Simulation summary

bond-breaking step Si2H6* → SiH3SiH2* + H* on chlorine-precovered molybdenum (110), 5.3 Cl nm⁻², 1.12 nm² cell; r2SCAN+rVV10//rev-vdW-DF2 (remark: the same calculation in rev-vdW-DF2 missed its lab check on clean surfaces' barriers; an adsorbate has partly split; it may split as it lands; the top lies below the separated reactants or products); activation energy from the adsorbed reactant: 0.04 eV
the reaction CH3CHC(O)CHCHCHC* → CH2CHC(O)CHCHCHC* + H* on Rh(111); rev-vdW-DF2 (remark: this method missed its lab check); activation energy from the adsorbed reactant: 0.62 eV
H loss from CHNH2* to give CNH2* and H* on the Si-terminated (10-11) facet of hexagonal-phase MoSi2; RPBE//rev-vdW-DF2; activation energy from the adsorbed reactant: 0.69 eV
the reaction Rh(CH3C(O)CHC(CH2)O)(acac)* → Rh(acac)* + CH3C(O)CHC(CH2)O* on Si-terminated MnP-type RhSi(011) (axes b < a < c), acac: acetylacetonate; RPBE//rev-vdW-DF2 (remark: the surface itself rearranges; the saddle is mainly another motion than the bond's breaking); activation energy from the adsorbed reactant: 0.21 eV
reaction Ta(HN(CH3)2)(N(CH3)2)3(NH)* → Ta(N(CH3)2)3(NH)* + HN(CH3)2* on N-terminated ε-TaN(10-11); r2SCAN+rVV10//rev-vdW-DF2 (remark: the same calculation in rev-vdW-DF2 missed its lab check); activation energy from the adsorbed reactant: 0.37 eV
reaction CHCHC* → CHC* + CH* on Si/Ti-terminated C54-TiSi2(131) (axes a < b < c); r2SCAN+rVV10//rev-vdW-DF2 (remark: the same calculation in rev-vdW-DF2 missed its lab check); activation energy from the adsorbed reactant: 1.21 eV
the reaction cyclo[CH(CH2CH3)CH2CH2CH2CH2]* → cyclo[C(CH2CH3)CH2CH2CH2CH2]* + H* on Al/Co-terminated CoAl(110); optB88-vdW//rev-vdW-DF2 (remark: the same calculation in rev-vdW-DF2 missed its lab check); activation energy from the adsorbed reactant: 1.08 eV; Ea,app (from the gas-phase reactant): 0.28 eV
the reaction SiH2F* → SiHF* + H* on Ir(211); RPBE//rev-vdW-DF2 (remark: a pose with a barely broken bond is lower; the saddle is mainly another motion than the bond's breaking); activation energy from the adsorbed reactant: 0.11 eV
*SiClF3 → *SiClF2 + *F on TaSi2(10-12) (Si-terminated); rev-vdW-DF2 (remark: this method missed its lab check; the saddle is mainly another motion than the bond's breaking); activation energy from the adsorbed reactant: 0.62 eV; Ea,app (from the gas-phase reactant): 0.35 eV
the reaction W(N(CH3)2)* → W(CH3NCH2)* + H* on W(110); optB88-vdW//rev-vdW-DF2 (remark: the same calculation in rev-vdW-DF2 missed its lab check); activation energy from the adsorbed reactant: 0.74 eV
reaction SiH3I(a) → SiH3(a) + I(a) on PtSi(011), Si termination, b < a < c axis convention; RPBE//rev-vdW-DF2 (remark: the reactant is unbound in this method, so this means little); activation energy from the adsorbed reactant: 0.26 eV
elementary step CH3CH2C* + * → CH3CHC* + H* on Ru(10-11); RPBE//rev-vdW-DF2; activation energy from the adsorbed reactant: 0.63 eV
the reaction CHCHCHCHCHCH* → CHCHCHCHCHC* + H* on Ni(111); optB88-vdW//rev-vdW-DF2 (remark: the same calculation in rev-vdW-DF2 missed its lab check); activation energy from the adsorbed reactant: 0.64 eV
the reaction CH3N(CH3)CHO* → CH3N(CH)CH3* + O* on Cu(111); rev-vdW-DF2 (remark: this method missed its lab check); activation energy from the adsorbed reactant: 1.74 eV; Ea,app (from the gas-phase reactant): 1.10 eV
the reaction CHCHCCCH* → CHCHCCC* + H* on Ni/Si-terminated NiSi(111); RPBE//rev-vdW-DF2; activation energy from the adsorbed reactant: 2.01 eV
CH3CH2CH2CH3_ad → CH3CH2CH2CH2_ad + H_ad on Al-terminated γ-TiAl (110); rev-vdW-DF2 (remark: this method missed its lab check); activation energy from the adsorbed reactant: 1.53 eV; Ea,app (from the gas-phase reactant): 1.18 eV
*CH3CH2CH2CH3 → *CH3CH2CH2CH2 + *H on Al3Ti(110) (Al-terminated); optB88-vdW//rev-vdW-DF2 (remark: the same calculation in rev-vdW-DF2 missed its lab check); activation energy from the adsorbed reactant: 1.70 eV; Ea,app (from the gas-phase reactant): 1.27 eV
reaction cyclo[CH(SiH2)CHCHCHCH]* → (Cp)* + SiH2* on Si-terminated NbSi2(10-12); r2SCAN+rVV10//rev-vdW-DF2 (remark: the same calculation in rev-vdW-DF2 missed its lab check); activation energy from the adsorbed reactant: 1.01 eV
reaction Mo((CH3)3CN)2(N(CH3)2)(NH)* → Mo((CH3)3CN)2(N(CH3)2)N* + H* on Mo/N-terminated β-Mo2N(001); RPBE//rev-vdW-DF2 (remark: the program warned about an electronic state); activation energy from the adsorbed reactant: 1.26 eV
the reaction H2O* → OH* + H* on Al/Ir-terminated IrAl(110); r2SCAN+rVV10//rev-vdW-DF2 (remark: the same calculation in rev-vdW-DF2 missed its lab check); activation energy from the adsorbed reactant: 0.55 eV; Ea,app (from the gas-phase reactant): -0.13 eV
the reaction Ru(CH3C(CH2)CH3)Cl3* → RuCl3* + CH3C(CH2)CH3* on Al-terminated RuAl(100); optB88-vdW//rev-vdW-DF2 (remark: the same calculation in rev-vdW-DF2 missed its lab check; only an estimate, as no saddle converged); activation energy from the adsorbed reactant: 1.12 eV
cyclo[C(CH2CH3)(SiH3)CHCHCHCH]* -> cyclo[C(CH2CH3)(SiH2)CHCHCHCH]* + H* on Si-terminated NiSi2(111); r2SCAN+rVV10//rev-vdW-DF2 (remark: the same calculation in rev-vdW-DF2 missed its lab check); activation energy from the adsorbed reactant: 1.12 eV; Ea,app (from the gas-phase reactant): 0.14 eV
*CO2 → *CO + *O on theta-CuAl2(001) (Al-terminated); r2SCAN+rVV10//rev-vdW-DF2 (remark: the same calculation in rev-vdW-DF2 missed its lab check; the surface itself rearranges; the saddle is mainly another motion than the bond's breaking); activation energy from the adsorbed reactant: 0.58 eV; Ea,app (from the gas-phase reactant): -1.13 eV
the reaction SiClI3* → SiClI2* + I* on Si-terminated ZrSi2(021) (axes c < a < b); optB88-vdW//rev-vdW-DF2 (remark: the same calculation in rev-vdW-DF2 missed its lab check; the path may rise further; only an estimate, as no saddle converged; the top lies below the separated reactants or products); activation energy from the adsorbed reactant: -0.08 eV; Ea,app (from the gas-phase reactant): -1.02 eV
the reaction Co(CH3N(CH2)CH2CH2N(CH3)CH3)Cl2* → CoCl2* + CH3N(CH2)CH2CH2N(CH3)CH3* on Si-terminated CoSi2(111); RPBE//rev-vdW-DF2 (remark: the saddle has no imaginary mode on a rigid slab; the saddle is mainly another motion than the bond's breaking); activation energy from the adsorbed reactant: 0.09 eV
reaction Co(tmeda)Cl* → Co(tmeda)* + Cl* on Co/Si-terminated CoSi(100), tmeda: tetramethylethylenediamine; rev-vdW-DF2 (remark: this method missed its lab check; the top lies below the separated reactants or products); activation energy from the adsorbed reactant: 0.40 eV
reaction cyclo[CH2CH2CHCHCH]* → CpH* + H* on Si-terminated TiSi(210) (axes b < c < a); rev-vdW-DF2 (remark: this method missed its lab check); activation energy from the adsorbed reactant: 0.63 eV
reaction CH3NH2(a) → CH2NH2(a) + H(a) on IrSi(011), Si termination, b < a < c axis convention; rev-vdW-DF2 (remark: this method missed its lab check); activation energy from the adsorbed reactant: 1.56 eV; Ea,app (from the gas-phase reactant): -0.01 eV
reaction Ti(NH2)CpCl* → Ti(NH2)(Cp)* + Cl* on N/Ti-terminated TiN(100); optB88-vdW//rev-vdW-DF2 (remark: the same calculation in rev-vdW-DF2 missed its lab check); activation energy from the adsorbed reactant: 0.80 eV
reaction CO* → C* + O* on Si-terminated tetragonal WSi2(112); optB88-vdW//rev-vdW-DF2 (remark: the same calculation in rev-vdW-DF2 missed its lab check; the surface itself rearranges); activation energy from the adsorbed reactant: 0.86 eV; Ea,app (from the gas-phase reactant): 0.04 eV
Al(Me-amd)(CH3)2* dissociation into Al(Me-amd)(CH3)* and CH3* on Al/Rh-terminated RhAl(110), Me-amd: N,N'-dimethylacetamidinate; r2SCAN+rVV10//rev-vdW-DF2 (remark: the same calculation in rev-vdW-DF2 missed its lab check); activation energy from the adsorbed reactant: 0.13 eV; Ea,app (from the gas-phase reactant): -1.76 eV
the reaction B2* → 2 B* on Al/Ni-terminated NiAl(110); optB88-vdW//rev-vdW-DF2 (remark: the same calculation in rev-vdW-DF2 missed its lab check; the surface itself rearranges; the saddle has no imaginary mode on a rigid slab); activation energy from the adsorbed reactant: 1.01 eV